DFT results

Task: estimate the r²SCAN result for RbTeSeO6 (Imma).
Answer: DOS within ~0.4 eV of EF 0.085 states/eV per atom

Task: estimate the GGA-PBE result for GaAl2PAs2 (P3m1) (uniaxial strain ∥ [0001]: -1.5%).
Answer: lowest zone-centre optic mode frequency (negative when imaginary) 61.53 cm⁻¹

Q: What does GGA-PBEsol give for a sheet of ordered Cd0.5Zn0.5Cl2?
A: The electron affinity (EA) is 3.98 eV.

Q: What does GGA-PBE give for Ag2TaNbO6 (P4/mmm) (at the lattice parameters of K2TaNbO6) (remark: without LO-TO splitting)?
A: The highest phonon wavenumber at q = 0 (without LO–TO splitting) is 831 cm⁻¹.

Q: What does GGA-PBE give for Sc4InAlN6 (C2/m) (uniaxial strain ∥ [001]: +2%)?
A: The lattice parameter along the a axis is 16.35 angstrom, the unit-cell parameter b is 3.168 angstrom, the lattice constant c is 5.631 angstrom, the density is 4.926 g/cm^3, the average nearest-neighbor distance ⟨dNN⟩ is 2.200 angstrom and the shortest Sc–neighbor distance in the first coordination shell is 2.180 angstrom.

Q: What does GGA-PBE give for a sheet of GaSbSTe2 (remark: without LO-TO splitting)?
A: The highest phonon wavenumber at q = 0 (without LO–TO splitting) is 237 cm⁻¹.

Task: estimate the MACE-MPA-0 (machine-learned potential) result for Mg4SnSiO8 (F-43m).
Answer: volume per atom 10.8 Å³ per atom

Q: What does GGA-PBE give for K2OsCl4Br2 (Imm2) (at 1.5 GPa)?
A: The net spin moment is 0.22 μ_B/atom.

Q: What does PET-OMAD-S+D3(BJ) (machine-learned potential) give for Al5P2As2Sb (I-4m2)?
A: The B0 is 74 GPa.

Task: estimate the r²SCAN result for GeTiO2Te (I4mm) (remark: doubtful: the gap is so narrow that the bands may be inverted).
Answer: directionally averaged hole effective mass (harmonic mean) 0.636 m0

Q: What does GGA-PBEsol give for ScInGa2O6 (R3) (uniaxial strain ∥ [1-100]: -2%)?
A: The lattice parameter along the a axis is 5.154 angstrom, the lattice constant c is 13.86 angstrom, the density is 6.087 g/cm^3, the average nearest-neighbor distance ⟨dNN⟩ is 1.962 angstrom, the shortest In–neighbor distance in the first coordination shell is 2.100 angstrom and the longest In–neighbour distance in the first coordination sphere is 2.259 angstrom.

Q: What does r²SCAN give for TaWCr2P4 (Amm2) (at 3 GPa)?
A: The calculated E_gap is 0.00 eV.

Q: What does GGA-PBEsol give for ordered Mg0.5Zn0.5O (Cm)?
A: The volume per atom is 11.9 Å³ per atom.

Task: estimate the revTPSS result for C11b tungsten disilicide (-2% biaxial strain parallel to (001)).
Answer: calculated E_gap 0.00 eV
In the lab, WSi2 (hexagonal, P6222) shows a band gap of 0.4 eV (film, thermal gap from intrinsic region above 800 K, metastable phase, sheet resistivity vs temperature).

Task: estimate the GGA-PBEsol result for a sheet of CaI2 (calcium iodide).
Answer: formation enthalpy -1.82 eV/atom

Task: estimate the PBEsol+D3 result for ordered HgS0.5Se0.5 (P3m1).
Answer: B0 60 GPa

Task: estimate the GGA-PBEsol result for HfTiGe2O8 (Pm) (+2.4% uniaxial strain along [010], other dimensions held).
Answer: calculated E_gap 3.37 eV

Task: estimate the PBE+SOC result for ordered SnS0.5Se0.5 (R-3m) (at 2 GPa).
Answer: volume per atom 25.3 Å³ per atom

Q: What does GGA-PBE give for Mo6IrAu (Pm-3) (+2% biaxial strain parallel to (110))?
A: The density is 12.43 g/cm^3, the average nearest-neighbor distance ⟨dNN⟩ is 2.544 angstrom, the longest Au–neighbour distance in the first coordination sphere is 2.863 angstrom and the strain perpendicular to the (110) plane is -2.204 %.

Task: estimate the r²SCAN result for a sheet of NbS2 (niobium disulfide) (remark: doubtful).
Answer: DOS within ~0.2 eV of EF 0.624 states/eV per atom

Task: estimate the GGA-PBE result for TiWO5 (I4mm) (at the lattice parameters of SnWO5) (remark: doubtful).
Answer: average electron effective mass 0.41 m0

Task: estimate the DFT-LDA result for Ba2VRuO6 (P4/mmm) (+2.4% shear strain between [100] and [001]) (remark: doubtful).
Answer: net spin moment 0.09 μ_B/atom

Q: What does PBE0@PBE give for AlTaO4 (aluminum tantalate) (I4_1md)?
A: The calculated minimum vertical band gap is 5.318 eV.

Task: estimate the RPBE result for Ba3Ti2ZrO9 (Cmmm).
Answer: volume per atom 14.1 Å³ per atom

Task: estimate the PBE0@PBE result for BaSrHf2O6 (P4/mmm) (+1.6% biaxial strain parallel to (110)).
Answer: calculated minimum vertical band gap 6.290 eV

Task: estimate the GGA-PBEsol result for cubic perovskite cesium lead bromide ([110]–[001] shear strain: +3%) (remark: without LO-TO splitting).
Answer: highest phonon wavenumber at q = 0 (without LO–TO splitting) 95 cm⁻¹

Task: estimate the r²SCAN result for Ti3VSi4 (Pmmm).
Answer: volume per atom 14.0 Å³ per atom

Q: What does GGA-PBE give for SnCSi2O8 (C2)?
A: The mean C-site bond distance (CN = 4) is 1.396 angstrom.

Q: What does PBE+D3(BJ) give for PtTe2 (platinum ditelluride) (P-3m1)?
A: The formation enthalpy is -0.40 eV/atom.
In experiments on PtTe2 (P-3m1), the formation enthalpy is -14 kcal/mol, or -0.202 eV/atom (298 K).

Q: What does GGA-PBEsol give for Na2HgI4 (I-4)?
A: The directionally averaged hole effective mass (harmonic mean) is 0.828 m0.

Q: What does GGA-PBE give for ordered Ge0.5Si1.5C3 (Cm)?
A: The volume per atom is 9.9 Å³ per atom.

Q: What does DFT-LDA give for TiCrC (P3m1) (at the lattice parameters of TiWC)?
A: The DOS within ~0.2 eV of EF is 1.060 states/eV per atom, the avg. Fermi velocity vF is 1.477 10⁵ m/s, the DOS spin polarization near EF is -28.66 % and the maximum local spin moment is 0.585 μB.